DFT results

According to r²SCAN on HSE06 geometries, the S–vacancy pair (S(Ge)–V(Ge)) in Ge (at the measured lattice, charge -1, spin 1/2, about Cs symmetry, nucleus: Ge with 4 Ge at 2.45 to 2.49 Å, 4.33 Å from the atom with the most spin, mean of 2 alike) (remark: probably depends on the cell's size; sensitive to the k-mesh; the isotropic part lacks core polarization) has an a_iso(⁷³Ge) of -9.82 MHz and an anisotropic ⁷³Ge hyperfine coupling constant b (A∥ = a + 2b) of -2.18 MHz.